[optB88-vdW//rev-vdW-DF2] the reaction Ir(CO)2* → Ir(CO)* + CO* on Si-terminated IrSi(011) (axes b < a < c) (remark: the same calculation in rev-vdW-DF2 missed its lab check; the barrier may be too low, as DFT didn't follow the whole path): reaction barrier measured from the adsorbed reactant = 1.14 eV
[B2GP-PLYP-D3(BJ)//ωB97X-D3(BJ)] gas-phase dissociative ionization e⁻ + RhMeF2 → RhMeF + F⁺ + 2 e⁻ (remark: not checked against measurements): thermochemical onset at 0 K = 21.34 eV
[r²SCAN+rVV10] methanol vapor adsorbed on unpassivated Ti(0001), associative (non-dissociative) adsorption at 0.84 nm⁻² (remark: the slab's magnetism is unchecked; the slab's magnetism is probably much exaggerated; at best metastable, as a reacted form is lower in r2SCAN+rVV10): deformation energy of the surface = 0.15 eV, energy cost of distorting the adsorbate from its free geometry to its adsorbed geometry = 0.05 eV, interaction energy between the distorted adsorbate and distorted surface = -1.03 eV, ΔEc,nl on adsorption (nonlocal dispersion term) = -0.21 eV, zero-point vibrational energy difference upon adsorption = 0.03 eV, highest-frequency harmonic mode of the adsorbate = 3474 cm⁻¹
[r2SCAN meta-GGA] Cu3Pt [Pm-3m], antiphase boundary on (111), with a shift of 1/2[1-10] (remark: this method missed its lab check): fault energy per unit area = 65.2 mJ/m²
[PBE0-D3(BJ)] gaseous CH3CH2CCH: shortest C-H distance = 1.060 angstrom, longest C–H bond distance = 1.09 angstrom, shortest C-C distance = 1.200 angstrom, r_max(C–C) = 1.53 angstrom
[ωB97M-V/C-PCM//B3LYP-D4] aqueous cleavage of the Si-H bond of Si(OSiH3)3-H (a cluster model of silicon's native oxide) by HF with H3O⁺, associative reaction path, 1 M etchant as a preformed complex, 3 added explicit waters (remark: this method missed its lab check): relative Gibbs energy of the pre-reactive complex (25 °C, separated reactants as zero) = 51.0 kJ mol⁻¹, Gibbs activation energy ΔG‡ of TS1 measured from the separate reactants (2 H transfers with formation of the Si-F bond, 25 °C) = 87.6 kJ mol⁻¹, ΔG(INT) vs. separated reactants (adduct, 25 °C) = 80.8 kJ mol⁻¹, G_rel of the second TS (Si–H bond rupture with H transfer, 25 °C, zero at the isolated reactants) = 107.6 kJ mol⁻¹, free energy of the product complex with respect to the isolated reactants at 25 °C = -73.3 kJ mol⁻¹
[PBE0-D3(BJ)//ωB97X-D3(BJ)] the gas-phase dissociative electron attachment e⁻ + Mo(EtCp)2H2 → Mo(EtCp)H2⁻ + EtCp (remark: not checked against measurements; the double hybrid and the other functionals disagree; a ground state's spin is unsure): thermochemical onset at 0 K = 3.84 eV
[r²SCAN+rVV10] Si0.5Ge0.5(100)-(2×1), with one H on each dimer atom, etch step (*Ge)(*GeH)(*Si)SiF + HF(g) + H2O(g) → (*GeH)(*Si)SiF2 + *GeH + H2O(g) (HF breaking the Si-Ge back bond, with H2O as the proton's relay), at the Si that starts bonded to F at 1.61, Si at 2.36, Ge at 2.39 and Ge at 2.46 Å, whose 2.39 Å bond breaks, 1.22 nm² cell (remark: one random arrangement of the alloy; the saddle covers only a later part of the step): change in outward dipole moment per cell from the initial surface to the transition state = 0.21 e Å, charge q on the reacting Ge at the TS geometry by Hirshfeld partitioning = -0.08 e, charge q on the reacting Si at the TS geometry by Hirshfeld partitioning = 0.28 e, charge q on the reacting F at the TS geometry by Hirshfeld partitioning = -0.17 e, charge q on the reacting O at the TS geometry by Hirshfeld partitioning = -0.10 e
[DD-RSH-CAM] orthorhombic Sb2Se3 [Pnma, no. 62], gallium-for-antimony substitution, 4c site, 5-fold coordinated by selenium, average site–Se distance 2.84 Å (remark: a further charge may be stable; a charge may not be stable): maximum stable charge state = 0.00 e
[r²SCAN-D4//PBE0-D3(BJ)] gas-phase reaction Ge(dmap)2 + H2O → Ge(OH)(dmap) + Hdmap, dmap: 1-dimethylamino-2-propoxo (remark: not checked against measurements): reaction enthalpy at 298 K = 25.6 kJ mol⁻¹
[rev-vdW-DF2] a parallel bilayer of MgCl2 on H-MoTe2 sliding from AbA BcA to AbA CaB stacking, sites lettered from the bottom, anions in capitals, strained to a common lattice (remark: not checked against measurements): lattice parameter = 3.558 angstrom, change in the electrostatic potential step (top vacuum minus bottom vacuum) = 0.5 mV, switchable vertical polarization in 2D (half the absolute difference in areal dipole density between the two states) = 0.002 pC/m
[rev-vdW-DF2] AlMe2Cl adsorbed on bare β-Mo2N(001), coverage 0.69 per nm², intact (remark: the surface is metastable, as it has a lower form): shortest Al_ads–Mo_surf bond distance = 2.71 angstrom
[ωB97M-V//ωB97X-D3(BJ)] an intermediate of the gas-phase ligand exchange MoO2Cl2 + AlH3 → MoH(O)2Cl + AlH2Cl, singlet, with both the old and the new bonds (remark: not checked against measurements): enthalpy relative to the separated reactants at 298 K = -91.3 kJ mol⁻¹
[transition-state theory on r²SCAN+rVV10] amorphous SiO2 with 4.1 OH per nm², reaction O-[C5H13O2Si]* + Hf(OtBu)4 → O-Hf(OtBu)3* + [C5H13O2Si]OtBu (Hf(OtBu)4 = tetrakis(tert-butoxo)hafnium) at a full inhibitor layer of trimethoxy(propyl)silane (bound by Si(nPr)(OMe)3 + H* → SiC5H13O2* + CH4O; 2.8 per nm²), less one molecule per cell,, 1.45 nm² cell, gas at 10 Pa (remark: not checked against measurements; an unconfirmed saddle; crowded by its periodic images; one patch of a glass that a learned potential made; the slab has a lower form; with estimated vibrations): log10 of the prefactor of the reaction from the adsorbed state in s⁻¹ at 250 °C = 8.1, log10 of the rate constant from the adsorbed state in s⁻¹ at 250 °C = -14.3
[r2SCAN meta-GGA] interstitial B at the coincidence interface of B20 CoSi(001) with O-terminated α-quartz SiO2(0001), one solute atom per 1.54 nm², matched at 8:7 surface cells, rotated by 0°, SiO2 strained by 2.9% and 1.8% (remark: not checked against measurements; an idealized interface, with no sites tried inside the SiO2; the partner has distorted; the host has moments that may be an artifact; the interface was relaxed in a higher electronic state; the conductor would break within itself first; the fracture surfaces are metastable; the bare oxygen-rich face may have a lower form): free-surface segregation energy from an interstitial site in bulk CoSi (negative if bound), solute on the CoSi fracture surface = -3.20 eV
[ωB97M-V//ωB97X-D3(BJ)] gas-phase dissociative electron attachment e⁻ + GaMe2(NHMe) → GaMe(NHMe)⁻ + CH3 (remark: not checked against measurements): thermochemical onset at 0 K = 2.06 eV
[r²SCAN+rVV10//rev-vdW-DF2] the reaction CHCNCH* → CHNCC* + H* on Al/Co-terminated CoAl(110) (remark: the same calculation in rev-vdW-DF2 missed its lab check; the slab's lower magnetic state isn't used): reaction barrier measured from the adsorbed reactant = 1.23 eV
[r²SCAN+rVV10] polar Pca2₁ orthorhombic ZrO2, (101)-oriented film, +1% biaxial strain (remark: not checked against measurements): unit-cell dimension a = 5.275 angstrom, lattice constant b = 5.111 angstrom, lattice constant c = 5.087 angstrom
[r²SCAN+rVV10 on rescaled rev-vdW-DF2 geometries] Ni in place of one W atom in the top plane of the W(100) surface (remark: the same calculation in rev-vdW-DF2 missed its lab check on pure metals): substitution energy relative to bulk W and ferromagnetic bulk Ni = -0.48 eV, energy of segregation from the corresponding site 4.6 Å deep to this site (negative if favorable) = -1.82 eV
[ωB97M-V//ωB97X-D3(BJ)] gaseous Si(OEt)3, name: triethoxosilicon (remark: not checked against measurements): IE_v = 7.30 eV, adiabatic IE = 5.68 eV, E(neutral) − E(anion) with both at the neutral equilibrium geometry = 0.57 eV, EA_adiab = 1.59 eV, anion VDE = 2.43 eV
[optB88-vdW//rev-vdW-DF2] CH3CH2CH2CH3* → CH3CH2CH2CH2* + H* on the Ni/Si-terminated NiSi(010) surface (lattice parameters b < a < c) (remark: the same calculation in rev-vdW-DF2 missed its lab check): reaction barrier measured from the adsorbed reactant = 1.34 eV, transition-state energy relative to the gas-phase reactant = 0.86 eV
[HSE06 hybrid DFT] HfZrO4 [P2_1, no. 4], interstitial fluorine atom, chemically ordered alloy (remark: the guest may have taken a host atom's site): nearest-neighbor F-Zr distance (charge state +3) = 2.21 angstrom, nearest-neighbor F-Zr distance (charge state +2) = 2.20 angstrom, nearest-neighbor F-Zr distance (charge state +1) = 2.18 angstrom
[transition-state theory on r²SCAN+rVV10] silicon (100) surface, 2×1 dimer reconstruction, with one hydrogen atom on each dimer atom, bis(cyclopentadienyl)dimethylhafnium adsorbed, lateral cell area: 1.18 nm² (remark: not checked against measurements): base-10 logarithm of the rate constant for desorption of the intact molecule in s⁻¹ at 150 °C = 12.4
[HSE06 hybrid DFT] SiO2/Si(001) stack (structure 3), Si atom (bonded to 1 H at 1.49 Å and 3 Si at 2.31 to 2.36 Å; 0.9 Å into the Si from the interface) in a stack (remark: one small model of the interface): IAO partial charge on Si in the ground state = 0.04 e
[r²SCAN with a full core hole] amorphous In-Ga-Zn oxide (In:Ga:Zn = 2:1:2), O atom (of those within 4 Å) whose 1s level changes most at an O vacancy (charge +2) (remark: such values missed their lab check; a learned potential made the glass; some sites include a lasting rearrangement of the glass): O K-edge absorption centroid (528–548 eV, 1 eV broadening, calibrated to the measured ZnO peak, maximum over 16 sites) = 538.78 eV, 1σ(E_centroid) for O K-edge XAS over 16 sites = 0.22 eV, site-averaged O K-edge onset shift ΔE_onset (16 sites, relative to the same atom in the defect-free cell) = -0.26 eV, chemical shift of the O K absorption edge onset relative to the same atom with no defect (bottom of the range over 16 sites) = -1.22 eV, ΔE_onset (O K-edge XAS, same atom with defect minus without, max over 16 sites) = 0.18 eV, spread (1 s.d.) of the X-ray absorption onset shift at the oxygen K edge among 16 sites = 0.41 eV
[scalar-relativistic ωB97M-V] an isolated pair of neutral Pd and Au atoms, lowest electronic state found, relative to the separate atoms (remark: not checked against measurements): pair interaction energy at an interatomic distance of 1.5 Å = 31.44 eV, pair interaction energy at an interatomic distance of 1.6 Å = 19.82 eV, pair interaction energy at an interatomic distance of 1.8 Å = 7.014 eV, pair interaction energy at an interatomic distance of 2 Å = 1.591 eV, pair interaction energy at an interatomic distance of 2.2 Å = -0.535 eV, pair interaction energy at an interatomic distance of 2.4 Å = -1.203 eV
[scalar-relativistic LDA] an isolated pair of neutral V and Hg atoms, lowest electronic state found, classical scattering by the repulsive part of the potential, by centre-of-mass energy (remark: not checked against measurements): σm at 100 eV = 4.55 Å², σm at 300 eV = 2.85 Å², σm at 1000 eV = 1.59 Å², σm at 3000 eV = 0.863 Å²
[r²SCAN on r²SCAN+rVV10 geometries] Si28B6P4O75 model of BPSG with three B and two P for every 14 Si, reaction Si-O + H2 → Si-H + H-O of one molecule with one Si-O bond, attack on the Si of one SiO4 unit, at a 1.62 Å bond selected for a low-lying product, leaving O attached to 1 B and 1 Si at an angle of 121° (remark: not checked against measurements; the glass is a bond-switching model; other bonds change too; includes a lasting rearrangement of the glass): reactant complex energy with respect to the isolated molecule and the empty glass = 0.17 eV
[scalar-relativistic CCSD(T)] isolated neutral Be–Sr atom pair, lowest-energy state found, zero impact parameter, as a function of c.m. collision energy (remark: not checked against measurements; less sure, as one determinant describes the pair poorly): distance of closest approach r0 at E = 1 eV = 2.552 angstrom, distance of closest approach r0 at E = 3 eV = 2.041 angstrom, distance of closest approach r0 at E = 10 eV = 1.443 angstrom
[r2SCAN meta-GGA] monoclinic HfO2 [P21/c], interstitial H next to interstitial O, charge -1, C1 symmetry, local vibrational mode: the highest of 3, mainly a stretch of O-H: wave number within the harmonic approximation = 3650 cm⁻¹, harmonic frequency with the defect's H replaced by D = 2655 cm⁻¹, harmonic frequency ω with the defect oxygen atom labeled as ¹⁸O instead of ¹⁶O = 3638 cm⁻¹
[LAK on r²SCAN geometries] amorphous phase of In-Ga-Zn-O with 1:3:6 cation stoichiometry, Zn atom (bonded to 4 O; 3.11 Å from the defect) at interstitial H (charge -1; as H on metal; nearest metals Zn at 1.6 Å, Zn at 1.6 Å, In at 2.7 Å, Zn at 3.1 Å and Zn at 3.2 Å) (remark: such values missed their lab check; a learned potential made the glass; usually not the lowest form at this charge; includes a lasting rearrangement of the glass): ⁶⁷Zn quadrupole coupling C_Q (eQV_zz/h) = 12.4 MHz
[harmonic transition-state theory on rev-vdW-DF2] reaction Ru(EtCp)* + H* → Ru* + EtCpH* on Al-terminated RuAl(100), EtCpH: 1-ethylcyclopentadiene (remark: this method missed its lab check on barriers; the saddle is only one stage's, and another may be higher; a much lower path may exist; DFT didn't follow the whole path): log₁₀(k1/s⁻¹), forward step, per site with θ = 1 for each adsorbed reactant, T = 200 °C = -13.5, log₁₀(k1/s⁻¹), forward step, per site with θ = 1 for each adsorbed reactant, T = 300 °C = -8.8, log₁₀(k1/s⁻¹), forward step, per site with θ = 1 for each adsorbed reactant, T = 400 °C = -5.5, log10 of the reverse rate coefficient in s⁻¹ per surface site at 300 °C, for unit coverages of the reacting species = 6.3